Calculated properties

Formula & Space group & System & Theory & Remark & Result \\
\hline
hydroxylated m-HfO2(-111) termination (per nm²: 2.3 terminal OH, 2.3 μ-OH, 2.3 H2O) & - & O atom (bonded to Mo, and to Hf of the surface) of intact adsorbed MoO2Cl2, areal coverage of 0.76 per square nanometer & r²SCAN on r²SCAN+rVV10 geometries & a bond of the surface opens & atoms-in-molecules (AIM) charge on O in the ground state -0.99 e; Bader charge of O with the core hole (hole charge included) -0.67 e; number of electrons gained by the adsorbate on core-hole formation from Bader analysis, which overestimates the charge transfer 0.32 \\
non-crystalline In-Zn oxide of metal composition In:Zn = 2:1 & - & Zn atom (bonded to 4 O; 3.83 Å from the defect) at interstitial H (charge -1; as a hydroxyl; nearest metals Zn at 2.5 Å, Zn at 2.6 Å, Zn at 2.6 Å, In at 2.7 Å and In at 2.8 Å) & LAK on r²SCAN geometries & such values missed their lab check; a learned potential made the glass; it may ionize in a larger cell; metals trap two of the electrons, and in HSE06 such forms are almost never as stable as charge +1 & ⁶⁷Zn quadrupole coupling C_Q (eQV_zz/h) 26.2 MHz \\
initially bare Cu(111), then modified (added O: 6.1 per nm²) & - & recoil ejection of O from the surface, kick along the outward normal to the O atom, which has 3 O-Cu bonds to the surface and is outermost, 0.66 nm² cell at 0 K & DFT (r2SCAN) & - & mean oxygen-copper bond length to the surface before the kick 1.87 Å; initial Bader charge of the O recoil atom -0.93 e; mean Bader charge on the bonded Cu neighbors before the kick 0.28 e \\
freestanding Hf0.5Zr0.5O2 membrane with (101) faces and 8 cation layers, derived from the centrosymmetric Pbcn polymorph & - & indexing cell: 4.9 × 5.7 × 5.2 Å, cation order: alternating Hf/Zr planes, H2O coverage: 2 per 41 Å² cell on each face & one-shot HSE06 on r²SCAN+rVV10 orbitals and geometries & the same calculation in r2SCAN+rVV10 missed its lab check; it may have no barrier to the lower form; only metastable & surface energy per unit area (mean of both faces, relative to the crystal and free H2O at 0 K) 0.31 J/m2 \\
non-crystalline Ga-Zn oxide of metal composition Ga:Zn = 2:1 & - & H on metal at an O vacancy holding two H (charge 0) & HSE06 on r²SCAN geometries & such values missed their lab check, which had only other elements; a learned potential made the glass & mean magnitude of the ²H quadrupolar coupling constant C_Q over 16 sites 0.080 MHz; smallest absolute ²H quadrupole coupling constant C_Q among 16 sites 0.055 MHz; highest absolute value of C_Q(²H) across 16 sites 0.099 MHz; 1σ width of the distribution of ²H quadrupolar coupling (C_Q) magnitudes over 16 sites 0.012 MHz; ⟨abs(C_Q)⟩ of ²H over 5 sites bonded to 1 Ga 0.078 MHz; ⟨abs(C_Q)⟩ of ²H over 3 sites bonded to 2 Ga 0.097 MHz \\
4H-silicon carbide & #186 & vacancy–F complex (V_C–F_C), C_k–C_k site pair, M(q = +2) = 1 μ_B, M(q = +1) = 0 μ_B, with the q = +1 state metastable & DD-r²SCAN & - & transition level ε(+2/+1) measured from the VBM 1.50 eV; transition level ε(+2/+1) measured down from the CBM 2.00 eV \\
CH3C(CH2)NH2/CoSi2(110) with mixed Co/Si termination & - & - & rev-vdW-DF2 & this method missed its lab check & binding energy to the surface (negative if bound) -1.67 eV; formation energy relative to CH4(g), NH3(g) and H2(g) 1.57 eV \\
β-Si3N4(10-10) surface with 4.5 NH2 groups and 4.5 NH groups per nm² & - & etch step (*N)3SiF + HF(g) → (*N)2SiF2 + *NH (HF breaking the Si-N back bond), cell area 1.32 nm² & r²SCAN+rVV10 & this method missed its lab check on barriers; a higher saddle may lie on the way & energy barrier from the adsorbed reactants to the transition state 1.87 eV; TS energy relative to isolated reactants 0.92 eV; reverse activation energy 1.41 eV \\
reaction Rh(EtCp)(cod)* + O* → Rh(cyclo[CCH2CH2CHCHCH2CH2CH])(EtCp)* + OH* on Rh(100) & - & cod: 1,5-cyclooctadiene & rev-vdW-DF2 & this method missed its lab check; an adsorbed state has a lower form, perhaps behind a barrier & activation barrier with respect to the separately adsorbed reactants 1.18 eV \\
gas-phase TaH3Br2···SiH4 adduct formed prior to ligand exchange to TaH4Br and SiH3Br & - & singlet state & r²SCAN-D4//ωB97X-D3(BJ) & not checked against measurements & H − H(separated reactants) at 298 K -28.6 kJ mol⁻¹ \\
aluminum (111) (clean starting surface, added oxygen coverage 10.9 nm⁻²) & - & recoil ejection of Al from the surface, kick along the outward normal to Al, 9 Al-Al and 3 Al-O bonds to the surface, 0.68 Å below the highest atom, 0.83 nm² cell at 0 K & r²SCAN molecular dynamics & not checked against measurements & residual outward Ek of escaped Al (est., E_recoil = 9.519 eV) 0.30 eV; residual outward Ek of escaped Al (est., E_recoil = 11.54 eV) 2.65 eV \\
InP (indium phosphide) & - & P–Mg complex (P_In–Mg_In), charge +1, atom: Mg with 4 P at 2.48 to 2.63 Å, part of the defect & DFT (r2SCAN) & - & QTAIM atomic charge of Mg in the ground state 1.55 e \\
Cl substituting for Ir at the coincidence interface of IrAl(110) with Ta-terminated WC-type TaN(0001) & - & substituting on the most compressed Ir site, one solute atom per 1.14 nm², matched at 9:16 surface cells, rotated by 5.9°, TaN strained by -0.4% and -4.2% & DFT (r2SCAN) & not checked against measurements; an idealized interface, with no sites tried inside the TaN & solute segregation energy, referenced to a substitutional site in bulk IrAl (negative values favour segregation) 0.10 eV \\
C at an interstitial site near the interface between (0001)-oriented 4H-SiC and its Al2O3 overlayer & - & 4H-SiC(0001) Si-face/Al2O3 interface 1, site 4.4 Å on the 4H-SiC side, 1 C and 2 Si bonds at charge +2 vs. 1 C and 3 Si bonds at charge -2 & TASK & one site in one model; shallow levels aren't counted & stable charge state in the p-type limit (EF at the top of the 4H-SiC valence band) 2 e; equilibrium charge state at EF = EC in 4H-SiC -2 e \\
the reaction EtCpH* → (EtCp)* + H* on Si-terminated NiSi2(111) precovered with 13.0 Si per nm² & - & 1.15 nm² cell, EtCpH: 1-ethylcyclopentadiene & harmonic transition-state theory on optB88-vdW//rev-vdW-DF2 & the same calculation in rev-vdW-DF2 missed its lab check on clean surfaces' barriers; the surface itself rearranges; the barrier may be too high, as the path starts above the reactants' lowest state & 200 °C forward rate constant, log10(k/s⁻¹) -0.8; 300 °C forward rate constant, log10(k/s⁻¹) 1.9; 400 °C forward rate constant, log10(k/s⁻¹) 3.8 \\
adsorbed triethylgallium on an adsorbate-free Ni(111) surface & - & undissociated, 1.20 molecules/nm² & r²SCAN+rVV10 & at best metastable, as a reacted form is lower in r2SCAN+rVV10 & Q_Bader(adsorbate), net -0.16 e; adsorbate-induced work-function shift, Δφ -0.80 eV; unsigned net spin moment of the adsorbate by Hirshfeld population analysis 0.04 μB \\
gaseous Fe(allyl) & - & name: (allyl)iron & B2GP-PLYP-D3(BJ)//ωB97X-D3(BJ) & not checked against measurements; a ground state's spin is unsure; this method's vertical and adiabatic electronic energies are in an impossible order, so at least one is poor & vertical EA 0.64 eV \\
gas-phase protolysis B(CH3)3 + CH3C(O)OH → B(CH3)2(OC(CH3)(O)) + CH4 & - & - & PW6B95-D3(BJ)//ωB97X-D3(BJ) & the same calculation in ωB97M-V missed its lab check on activation energies & enthalpic barrier at 298 K from infinitely separated reactants along the singlet reaction path 28.6 kJ mol⁻¹ \\
TiB2 (titanium diboride) & #191 & substitutional Cd on the B site (Cd_B) & optB86b-vdW on r²SCAN geometries & not checked against measurements; may not be converged with the cell's size & defect formation energy of dissolved Cd, chemical potentials fixed by bulk Cd and bulk B 8.15 eV \\
(110) facet of α-PdCl2 & - & reaction Pd* + Cl* + CF3COOH(g) → Pd(CF3COO)* + HCl(g) at a top Pd atom (originally bonded to 4 Cl), 1.55 nm² supercell & HSE06-D3(BJ)//r²SCAN+rVV10 & not checked against measurements & reaction energy of ligand uptake 0.87 eV \\
α-quartz silica & #154 & Zr–S complex (Zr_Si–S_O), N↑ − N↓ equivalent to 0 μB at q = +2 and 1 μB at q = +1, higher-lying local minimum at q = +2 & hybrid DFT (HSE06) & it has rearranged away from the named sites; a lower electronic state was found; one vibration describes it poorly; from an extrapolated curve; such barriers missed their lab check, and real ones can be far lower & classical e⁻ capture barrier (CCD curve crossing, q_initial = +2) 2.03 eV \\
Pt(CH3O)(CH3)(CO)2 + CH3OH → Pt(CH3O)2(CO)2 + CH4 (gas-phase protonolysis) & - & - & CCSD(T)//ωB97X-D3(BJ) & the same calculation in ωB97M-V missed its lab check on transition metals' reaction enthalpies & ΔH of reaction at 298 K 3.1 kJ mol⁻¹ \\
a-InGaZnO (In:Ga:Zn = 2:1:1) & - & H atom (neighbours Zn at 1.66 Å (which has 3 O), In at 1.82 Å (4 O); nearest O at 2.37 and 2.72 Å) at an O vacancy with one H 3.4 Å away (charge -1; as H on metal; the missing O was bonded to 3 In and 1 Zn; the metals nearest to the vacant site are Ga at 1.6 Å, In at 1.7 Å, In at 2.4 Å, Zn at 3.0 Å and In at 3.6 Å) & LAK on r²SCAN geometries & such values missed their lab check, which had only other elements; a learned potential made the glass; metals trap two of the electrons, and in HSE06 such forms are almost never as stable as charge +1 & C_Q(²H) 0.064 MHz; EFG tensor asymmetry 0.45 \\
pristine (110) facet of rutile-type TiO2 & - & C atom (in C5H7O2; bonded to 3 H and C; one of 2 alike) of reacted acetylacetone (enol) (split into C5H7O2 (on Ti) and H (on O)), areal coverage of 0.87 per square nanometer & PBEsol ΔSCF on r²SCAN+rVV10 geometries & other products may be lower & C 1s core-level binding energy (CLBE, from the surface's pre-adsorption vacuum level, aligned to one measured peak) 290.80 eV \\